1. Fr1 Mn5 Te8 [C2/m]: r²SCAN+rVV10 magnetisation 0.59 T, spin polarisation at Fermi level 99 %
2. BaPb2Sn3Se6 [C2/m]: r²SCAN+rVV10 theoretical least direct gap 0.75 eV, theoretical band gap with spin-orbit coupling 0.51 eV
3. MgPtAl [Pnma]: DFT-r2SCAN interband ε2 (0.5 eV) 75, interband ε2 (0.75 eV) 53, interband ε2 (1 eV) 41, interband ε2 (1.25 eV) 31, interband ε2 (1.5 eV) 22, interband ε2 (2 eV) 13
4. Y4GeSe2S [P2/m]: DFT-r2SCAN interband ε2 (0.5 eV) 16, interband ε2 (0.75 eV) 11, interband ε2 (1 eV) 5.0, interband ε2 (1.25 eV) 4.3, interband ε2 (1.5 eV) 3.5, interband ε2 (2 eV) 5.3
5. Ca3CuIn3Ge2 [P-62m]: DFT-r2SCAN volume 22.9 Å³/atom
6. Ge2 Li1 Pt2 Y1 [P-3m1]: DFT-r2SCAN unscreened plasma energy of free electrons 5.89 eV, least unscreened plasma energy over polarisations 4.31 eV, lowest plasmon 15.88 eV, plasmonic quality −ε1/ε2 at 633 nm 0.62, sunlight absorbed by an opaque piece 38 %, daylight through a 10 nm film 46 %
7. B2 Cr1 Nb2 [P4/mbm]: DFT-r2SCAN mean Bader basin volume (Nb) 12.4 Å³, mean Bader basin volume (Cr) 11.5 Å³, mean Bader basin volume (B) 10.4 Å³
8. LiUPuSe4 [Imma]: r²SCAN+rVV10 states at the Fermi level 0.14 per eV per atom